{"compound": "gaseous [(ZnCl2)2]⁺", "system": "doublet, cation of: zinc dichloride dimer", "method": "ωB97X-D3(BJ)", "Zn-Zn internuclear distance [Å]": 2.994, "minimum Zn-Cl distance [Å]": 2.079}